First-principles data

[DFT-r2SCAN] Cr2ZnN (R3m): N(EF) = 0.21 per eV per atom
[DFT-r2SCAN] Sr4MgPd (C2/c): nearest-neighbour bond length d(Sr–Pd) = 3.08 Å, nearest-neighbour bond length d(Sr–Mg) = 3.62 Å
[r²SCAN+rVV10] trigonal NpAgCs2I6 (No. 164): E_form = -1.37 eV atom⁻¹
[DFT-r2SCAN] tetragonal In8NiSc2 (No. 123): nearest-neighbour bond length d(Ni–In) = 2.69 Å, first-neighbor distance r(In–In) = 2.93 Å, nearest-neighbour bond length d(Sc–In) = 3.14 Å
[r²SCAN + SOC] monoclinic CuCsS3 (No. 15): spin splitting of the valence band = 0.00 meV, linear spin-splitting coefficient for holes = 0.00 eV Å, conduction-band spin splitting Δc = 0.00 meV, spin-splitting coefficient α for conduction electrons = 0.00 eV Å
[DFT-r2SCAN] tetragonal Pd3CrTi4 (No. 123): average Bader charge of Ti = 1.21 e, average Bader charge of Cr = -0.97 e, average Bader charge of Pd = -1.29 e
[r²SCAN+U] triclinic SrMn2P2O8 (No. 2): band gap pressure coefficient = 9.4 meV/GPa, calculated volumetric deformation potential of the energy gap = -0.78 eV, calculated direct band gap deformation potential ∂Eg,dir/∂ln V = -1.05 eV, slope of ln(magnetic moment) vs. ln(volume) = 0.06, B = 83.5 GPa
[DFT-r2SCAN] Hf2AsN (R3m): N(EF) = 0.068 per eV per atom
[DFT-r2SCAN] monoclinic Ni5Si2 (No. 15): average Bader charge of Ni = -0.22 e, average Bader charge of Si = 0.54 e
[DFT-r2SCAN] orthorhombic Ir2RuCr (No. 25): shear elastic modulus = 186 GPa, Young's modulus (Y) = 461 GPa, Poisson's ratio = 0.24, ρ = 16.4 g/cm^3, B = 290 GPa, universal anisotropy = 0.11
[DFT-HSE06] CaVF5 (C2/c): highest V on-site moment magnitude within atom-centered spheres = 1.51 μ_B
[DFT-r2SCAN] La2PdPt3Al2 (P3m1): unscreened Drude ħω_p = 4.45 eV, lowest bare plasma energy over all polarisations = 3.77 eV, lowest plasmon excitation energy = 12.39 eV, plasmonic quality factor −ε1/ε2 at 633 nm = 0.32, solar absorptance αs (opaque) = 41 %, daylight transmission at 10 nm thickness = 43 %
[DFT-r2SCAN] CaAgGe (Imm2): number of 4d electrons per silver atom in filled states = 9.8, occupied Ag 4d band center relative to the Fermi level = -5.65 eV, number of 4s electrons per germanium atom in filled states = 1.6, occupied Ge 4s band center relative to the Fermi level = -8.93 eV, number of 4p electrons per germanium atom in filled states = 3.7, occupied Ge 4p band center relative to the Fermi level = -2.90 eV
[DFT-r2SCAN] rhombohedral LaAl3B4O12 (No. 155): shear elastic modulus = 85.7 GPa, Young's modulus (Y) = 224 GPa, Poisson's ratio = 0.31, ρ = 4.06 g/cm^3, B = 186 GPa, universal anisotropy = 0.56
[r²SCAN+U] tetragonal Zn3CuK4F12 (No. 139): nearest-neighbour bond length d(Cu–F) = 1.91 Å, nearest-neighbour bond length d(Zn–F) = 2.00 Å, nearest-neighbour bond length d(K–F) = 2.85 Å
[DFT-r2SCAN] orthorhombic GaNiCo2 (No. 63): 3d-projected local density of states at the Fermi level per eV per cobalt atom = 0.76, 3d-projected local density of states at the Fermi level per eV per nickel atom = 0.41, 4s-projected local density of states at the Fermi level per eV per gallium atom = 0.057, 4p-projected local density of states at the Fermi level per eV per gallium atom = 0.16
[DFT-r2SCAN] tetragonal AlTiMn2 (No. 123): 3d-projected local density of states at the Fermi level per eV per manganese atom = 0.38, 3d-projected local density of states at the Fermi level per eV per titanium atom = 0.49, 3p-projected local density of states at the Fermi level per eV per aluminum atom = 0.20
[DFT-HSE06] monoclinic UCa2Tl2Se6 (No. 12): calculated smallest direct band-gap energy Eg,dir = 2.01 eV, calculated band gap with SOC = 1.65 eV, calculated minimum direct band gap with spin-orbit coupling = 1.69 eV
[r²SCAN+U+rVV10] Mn3Ge5Br16 (Cm): number of 3d electrons per manganese atom in filled states = 5.2, VBM-referenced center of mass of the occupied Mn 3d partial DOS = -3.64 eV, number of 4s electrons per germanium atom in filled states = 2.0, VBM-referenced center of mass of the occupied Ge 4s partial DOS = -6.14 eV, number of 4p electrons per germanium atom in filled states = 1.7, number of 4p electrons per bromine atom in filled states = 5.4
[r²SCAN+U] trigonal CoZnTeO6 (No. 163): bulk/shear modulus ratio = 2.40, longitudinal wave speed cL = 6.27 km s⁻¹, vt = 3.25 km s⁻¹, Debye velocity = 3.63 km s⁻¹, θD = 494 K, amorphous limit of the lattice thermal conductivity = 1.5 W/mK
[r²SCAN shifted to the HSE06 gap] orthorhombic TcK3O3 (No. 63): refractive index na at 589 nm = 1.86, refractive index nb at 589 nm = 1.84, c-axis refractive index at 589 nm = 1.96
[DFT-r2SCAN] tetragonal Pt2Hf2Y (No. 139): real part of the relative permittivity at 633 nm = -0.05, imaginary part of the relative permittivity at 633 nm = 14
[r²SCAN+U+rVV10] triclinic WLiCl6 (No. 1): E_form = -1.24 eV atom⁻¹
[r²SCAN+rVV10] monoclinic PaPb2Rb3Se6 (No. 12): number of 5f electrons per protactinium atom in filled states = 1.7, VBM-referenced center of mass of the occupied Pa 5f partial DOS = -0.98 eV, number of 4p electrons per selenium atom in filled states = 4.7, VBM-referenced center of mass of the occupied Se 4p partial DOS = -1.58 eV